First-principles data

| Compound | Functional | Remark | Result |
|---|---|---|---|
| Au(001) on a Ta-terminated Ta$_{2}$N(10$\bar{1}$1) (ε-Fe2N type) substrate | r2SCAN+rVV10 | - | reversible work per unit area to separate the interface into two free surfaces 4.15 J/m²; effective work of adhesion min(W$_{sep}$, 2γ_metal) 2.79 J/m²; wetting angle θ 0 degrees; interfacial distance 1.33 angstrom |
| Pm-3m YMg(110) on Fd-3m LaPt2(110) | r2SCAN+rVV10 | - | work per unit area to separate the interface into two free surfaces 2.94 J/m²; shortest interfacial contact distance 2.60 angstrom; contact potential 0.219 eV |
| Sr$_{3}$V$_{2}$O$_{8}$(0001) (R$\bar{3}$m)/CaMg$_{2}$N$_{2}$(0001) (P$\bar{3}$m1) stack | r2SCAN+rVV10 | - | work per unit area to separate the interface into two free surfaces 0.629 J/m²; shortest interfacial contact distance 2.21 angstrom; interface dipole -2.18 eV |
| Ti$_{2}$GaC(10$\bar{1}$0) (P6$_{3}$/mmc)/BN(110) (F$\bar{4}$3m) stack | r2SCAN+rVV10 | this method failed a lab check: work of separation | work per unit area to separate the interface into two free surfaces 1.25 J/m² |
| MnAl(001) (P4/mmm)/NbN(100) (Fm$\bar{3}$m) stack | r2SCAN+rVV10 | - | work per unit area to separate the interface into two free surfaces 2.16 J/m²; shortest interfacial contact distance 2.08 angstrom; contact potential 0.658 eV |
| Pm-3m PrB6(111) on P-6m2 MoC(11-20) | r2SCAN+rVV10 | - | work per unit area to separate the interface into two free surfaces 3.38 J/m²; shortest interfacial contact distance 1.62 angstrom; contact potential -0.189 eV |
| Al$_{5}$C$_{3}$N(0001) (P6$_{3}$/mmc)/MoS$_{2}$(0001) (P6$_{3}$/mmc) stack | r2SCAN+rVV10 | - | work per unit area to separate the interface into two free surfaces 0.772 J/m²; shortest interfacial contact distance 2.60 angstrom; interface dipole -1.01 eV |
| Ti$_{2}$C(110) (Fd$\bar{3}$m)/NaH(100) (Fm$\bar{3}$m) stack | r2SCAN+rVV10 | this method failed a lab check: work of separation | work per unit area to separate the interface into two free surfaces 1.33 J/m² |
| InGaAs$_{2}$(001) (P$\bar{4}$m2) [zincblende (100)]/LaOBr(001) (P4/nmm) stack | r2SCAN+rVV10 | - | work per unit area to separate the interface into two free surfaces 0.423 J/m²; shortest interfacial contact distance 2.98 angstrom; interface dipole 0.117 eV |
| SrMoO$_{4}$(001) (I4$_{1}$/a)/GdScO$_{3}$(100) (Pnma) stack | r2SCAN+rVV10 | - | work per unit area to separate the interface into two free surfaces 1.07 J/m²; shortest interfacial contact distance 2.26 angstrom; interface dipole -0.290 eV |
| Cd(0001) (P6$_{3}$/mmc)/Cu(111) (Fm$\bar{3}$m) stack | r2SCAN+rVV10 | - | work per unit area to separate the interface into two free surfaces 1.95 J/m²; shortest interfacial contact distance 2.67 angstrom; contact potential -1.03 eV |
| P63/mmc Ru(0001) on Fd-3m SrPd2(100), fit 3 | r2SCAN+rVV10 | - | work per unit area to separate the interface into two free surfaces 2.85 J/m²; shortest interfacial contact distance 2.47 angstrom; contact potential 1.31 eV |
| R-3c Fe2O3(01-12) on P2/c GdTaO4(001) | r2SCAN+rVV10 | - | work per unit area to separate the interface into two free surfaces 2.29 J/m²; shortest interfacial contact distance 1.85 angstrom; interface dipole -1.07 eV |
| I41/amd Sn(110) on Pm-3n Cr3Si(111) | r2SCAN+rVV10 | - | work per unit area to separate the interface into two free surfaces 2.90 J/m²; shortest interfacial contact distance 2.61 angstrom; contact potential 0.380 eV |
| MgI$_{2}$(0001) (P$\bar{3}$m1)/SrMg$_{2}$N$_{2}$(0001) (P$\bar{3}$m1) stack | r2SCAN+rVV10 | - | work per unit area to separate the interface into two free surfaces 0.239 J/m²; shortest interfacial contact distance 3.29 angstrom; interface dipole -0.337 eV |
| Fm-3m TiC(100) on Cmcm FeAl6(100) | r2SCAN+rVV10 | - | work per unit area to separate the interface into two free surfaces 2.60 J/m²; shortest interfacial contact distance 2.00 angstrom; contact potential 0.656 eV |
| AlSb(110) (F$\bar{4}$3m)/CuInO$_{2}$(01$\bar{1}$2) (R$\bar{3}$m) stack | r2SCAN+rVV10 | - | work per unit area to separate the interface into two free surfaces 1.56 J/m²; shortest interfacial contact distance 1.82 angstrom; interface dipole 0.808 eV |
| Fm-3m KH(100) on Pbca ZnSb(100) | r2SCAN+rVV10 | - | work per unit area to separate the interface into two free surfaces 0.199 J/m²; shortest interfacial contact distance 3.27 angstrom; interface dipole -0.940 eV |
| RbSmS$_{2}$(0001) (R$\bar{3}$m)/Al$_{2}$O$_{3}$(0001) (R$\bar{3}$c) stack | r2SCAN+rVV10 | - | work per unit area to separate the interface into two free surfaces 0.479 J/m²; shortest interfacial contact distance 2.50 angstrom; interface dipole -2.75 eV |
| AlSb(110) (F$\bar{4}$3m)/Bi$_{2}$O$_{2}$Te(103) (I4/mmm) stack | r2SCAN+rVV10 | - | work per unit area to separate the interface into two free surfaces 1.03 J/m²; shortest interfacial contact distance 1.75 angstrom; interface dipole 0.496 eV |
| AlF$_{3}$(10$\bar{1}$1) (R$\bar{3}$c)/Ga$_{2}$O$_{3}$(0001) (R$\bar{3}$c) stack | r2SCAN+rVV10 | - | work per unit area to separate the interface into two free surfaces 1.15 J/m²; shortest interfacial contact distance 1.82 angstrom; interface dipole 3.59 eV |
| LaCd(100) (Pm$\bar{3}$m)/FeNi$_{3}$(100) (Pm$\bar{3}$m) stack | r2SCAN+rVV10 | - | work per unit area to separate the interface into two free surfaces 3.35 J/m²; shortest interfacial contact distance 2.53 angstrom; contact potential -1.93 eV |
| Pnma TlAgTe(101) on P-3m1 MgBe2N2(0001) | r2SCAN+rVV10 | - | work per unit area to separate the interface into two free surfaces 0.414 J/m²; shortest interfacial contact distance 2.77 angstrom; interface dipole 0.178 eV |
| Sm$_{2}$O$_{2}$Se(01$\bar{1}$1) (P$\bar{3}$m1)/CaGa$_{4}$O$_{7}$(110) (C2/c) stack | r2SCAN+rVV10 | - | work per unit area to separate the interface into two free surfaces 1.51 J/m²; shortest interfacial contact distance 2.29 angstrom; interface dipole -0.197 eV |
| TiB(210) (Pnma)/HfN(100) (Fm$\bar{3}$m) stack | r2SCAN+rVV10 | - | work per unit area to separate the interface into two free surfaces 3.86 J/m²; shortest interfacial contact distance 2.25 angstrom; contact potential 2.17 eV |
| BeSe(110) (F$\bar{4}$3m)/K$_{2}$Se(111) (Fm$\bar{3}$m) stack | r2SCAN+rVV10 | - | work per unit area to separate the interface into two free surfaces 0.155 J/m²; shortest interfacial contact distance 3.27 angstrom; interface dipole 0.415 eV |
| Ag$_{2}$F(01$\bar{1}$1) (P$\bar{3}$m1)/CdSe(110) (F$\bar{4}$3m) stack, lattice match 2 | r2SCAN+rVV10 | this method failed a lab check: work of separation | work per unit area to separate the interface into two free surfaces 0.844 J/m² |
| RbLuS$_{2}$(0001) (R$\bar{3}$m)/ZnS(0001)A (P6$_{3}$mc) [4H polytype] stack | r2SCAN+rVV10 | - | work per unit area to separate the interface into two free surfaces 0.255 J/m²; shortest interfacial contact distance 3.44 angstrom; interface dipole -2.68 eV |
| PrMg$_{2}$(110) (Fd$\bar{3}$m)/W(110) (Im$\bar{3}$m) stack | r2SCAN+rVV10 | - | work per unit area to separate the interface into two free surfaces 2.99 J/m²; shortest interfacial contact distance 2.71 angstrom; contact potential -1.39 eV |
| AgAlS$_{2}$(101) (I$\bar{4}$2d)/CaF$_{2}$(111) (Fm$\bar{3}$m) stack | r2SCAN+rVV10 | - | work per unit area to separate the interface into two free surfaces 0.784 J/m²; shortest interfacial contact distance 1.72 angstrom; interface dipole 1.83 eV |
| WB$_{2}$(0001) (P6$_{3}$/mmc)/Cu(100) (Fm$\bar{3}$m) stack, lattice match 2 | r2SCAN+rVV10 | - | work per unit area to separate the interface into two free surfaces 4.47 J/m²; shortest interfacial contact distance 2.54 angstrom; contact potential 0.335 eV |
| P63/mmc C(0001) on R-3m RbLaO2(0001) | r2SCAN+rVV10 | this method failed a lab check: work of separation | work per unit area to separate the interface into two free surfaces 0.298 J/m² |